Computed values

Crystal & Symmetry & System & Functional & Remark & Result & expt. \\
\hline
tetragonal WO$_3$ (tungsten(VI) oxide) & #123 & neutral tungsten interstitial (W$_{i}$), (001)-oriented, in-plane biaxial strain of -1%, supercell size 32 atoms & PBEsol & doubtful: the moment doesn't fit the electron count, so bands are partly filled on this k-mesh & total spin moment per cell 2.897 μ_B; maximum local spin moment 1.915 μ_B & - \\
In5PAs3Sb & R3m & (11-20) surface, 8.7 Å film & PBE+D3(BJ) & - & conduction band minimum below the vacuum level 3.95 eV & - \\
cubic ZrCd$_2$ & #227 & silver replacing cadmium (Ag$_{Cd}$), site fraction 1/16 & PET-OMat-S (machine-learned potential) & - & ΔE$_{sub}$ 0.14 eV & - \\
MoC & F-43m & - & PBEsol & - & cell length a 4.640 Å; theoretical density 7.178 g/cm^3; nearest-neighbor distance averaged over all atoms 2.009 Å; minimum nearest-neighbour distance 2.009 Å & MoC (phase not stated): density = 8.78 g/cm³ (293 K, theoretical, from lattice parameters) \\
orthorhombic Hf$_2$VCN$_2$(010) slab & #44 & d$_{slab}$ = 4.4 Å & PET-OMat-S (machine-learned potential) & not the ground state & surface energy per unit area 1.28 J/m2 & - \\
orthorhombic HfV$_2$C$_3$ & #71 & - & PET-OMat-S (machine-learned potential) & - & formation enthalpy -0.54 eV atom⁻¹ & - \\
cubic MnZn & #221 & - & PBE & - & net magnetic moment μ 1.39 μB/atom & - \\
orthorhombic CuAgIn$_2$S$_4$ & #40 & - & HSE06 & doubtful: it includes the strain energy of another functional's geometry & mixing enthalpy with respect to Ama2 AgInS$_2$ and Ama2 CuInS$_2$ 16.84 meV/atom & - \\
trigonal In$_2$GaSb$_3$(11$\bar{2}$0) slab & #156 & d$_{slab}$ = 4.5 Å & RPBE+D3 & doubtful: it includes the strain energy of another functional's geometry & surface energy per unit area 0.44 J/m2 & - \\
cubic ordered SrCd$_{0.5}$Hg$_{0.5}$ & #225 & - & LDA & - & average DOS within approximately ±0.4 eV of the Fermi level 0.640 states/eV per atom; mixing enthalpy with respect to Pm$\bar{3}$m SrCd and Pm$\bar{3}$m SrHg 3.272 meV/atom & - \\
Sr3Ca & Pm-3m & - & WC & - & calculated VBM–CBM gap 0.00 eV & - \\
trigonal ordered W$_{0.5}$Mo$_{0.5}$S$_{1.5}$Se$_{0.5}$ & #156 & nitrogen replacing sulfur (N$_{S}$) (site 5 of 6), site fraction 1/18 & PBE+D3(BJ) & - & cell length a 3.175 Å; c-axis lattice parameter 24.44 Å; mean dopant–neighbour distance over the 3 closest atoms 2.022 Å; relative change in mean atomic volume -0.915 % & - \\
trigonal TaWS$_3$Se & #156 & bismuth replacing selenium (Bi$_{Se}$) (next to 3 W), site fraction 1/6 & PET-OMat-S (machine-learned potential) & doubtful: it includes the strain energy of another functional's geometry & ΔE$_{sub}$ 1.81 eV & - \\
hexagonal InCuGa$_2$O$_4$ & #187 & neutral oxygen interstitial (O$_{i}$), 32-atom supercell, referenced to the pure elements & MACE-MPA-0 (machine-learned potential) & - & E$_f$ -1.51 eV & - \\
orthorhombic Ni$_5$AgIn$_6$ & #47 & cadmium replacing indium (Cd$_{In}$) (next to 2 Ag and 4 Ni), doped with 8.33% cadmium & PBE & - & cell length a 4.423 Å; lattice parameter b 5.465 Å; c-axis lattice parameter 9.213 Å; mean dopant–neighbour distance over the 6 closest atoms 2.733 Å; relative change in mean atomic volume 0.057 % & - \\
MoSeS (molybdenum sulfide selenide) & - & sheet & WC & doubtful & ionization energy 5.54 eV & - \\
rhombohedral Hf$_2$ZrS$_3$ & #155 & - & optB88-vdW & doubtful: it includes the strain energy of another functional's geometry & formation enthalpy -1.81 eV atom⁻¹ & - \\
orthorhombic ordered Ba$_{0.5}$Sr$_{0.5}$Hf$_{0.5}$Zr$_{0.5}$O$_3$ & #47 & - & LDA & - & average volume per atom 13.9 Å³/atom & - \\
orthorhombic CoNiAs$_2$(001) slab & #58 & d$_{slab}$ = 5.4 Å & PBE & - & surface energy per unit area 1.16 J/m2 & - \\
CdZnS2 & P63mc & (10-10) surface, 3.5 Å film & PBE & - & nearest-neighbor distance averaged over all atoms 2.321 Å; height difference between the highest and lowest nuclei in the film 2.750 Å; minimum nearest-neighbour distance 2.263 Å & - \\
6H-lead(II) iodide & - & tellurium replacing iodine (Te$_{I}$) (site 3 of 6), site fraction 1/24 & HSE06 & - & calculated width of the largest electronic gap close to E$_F$ 2.332 eV; calculated HOMO-LUMO energy gap ΔE$_{HL}$ 0.169 eV; total spin moment per cell 1 μ_B; maximum local spin moment 0.299 μ_B & undoped PbI2 (P-3m1): band gap = 2.32 eV (298 K, direct) \\
trigonal InAl$_2$P$_2$As & #156 & selenium replacing phosphorus (Se$_{P}$) (next to 1 Al and 3 In), site fraction 1/8 & PBEsol & doubtful & total spin moment per cell 0.408 μ_B; maximum local spin moment 0.007 μ_B & - \\
Ni3In2Sb2 & C2/m & (001) surface, 10.3 Å film & PBE & - & electron work function 4.45 eV & - \\
MnSe$_2$ (manganese diselenide) & - & (001) film, approx. thickness 9 Å, Te instead of the outermost Se & PBE & - & electron work function 4.41 eV & - \\
NiFe & R-3m & (11-20) surface, 7.5 Å film & PBE & - & net magnetic moment μ 1.74 μB/atom & - \\
cubic Tl$_2$WCl$_6$(111) slab & #225 & d$_{slab}$ = 11.6 Å & r²SCAN+SOC & - & average DOS within approximately ±0.2 eV of the Fermi level 1.085 states/eV per atom & - \\
Cd₂AsBr & R3m, rhombohedral & Cu at the Cd position (CuCd) (3-fold site), 1 in 14 & HSE06 & doubtful & total spin moment per cell 2.991 μ_B & - \\
Fe5Co & Cmmm & - & PBEsol & - & average volume per atom 11.0 Å³/atom & - \\
rhombohedral ordered WSe$_{0.25}$S$_{1.75}$ & #160 & sheet, 1 ML & rev-vdW-DF2 & doubtful & conduction band minimum below the vacuum level 3.79 eV & - \\
CoCu2 & I4/mmm & (001) surface, 16.9 Å film & PBE & - & average DOS within approximately ±0.2 eV of the Fermi level 0.855 states/eV per atom; spin polarization P close to the Fermi level -61.50 %; maximum local spin moment 1.687 μ_B & - \\
orthorhombic MgSiN2 & Pna21 & Sb substituting for Si, 12.5% Sb & r²SCAN & - & cell length a 5.406 Å; lattice parameter b 6.451 Å; c-axis lattice parameter 5.051 Å; mean dopant–neighbour distance over the 4 closest atoms 2.063 Å; relative change in mean atomic volume 4.068 % & - \\
Sn3GeSSe7 & Pm & sheet, 2 layers & PBE+D3(BJ) & - & cleavage energy E$_{cl}$ 0.37 J/m2 & - \\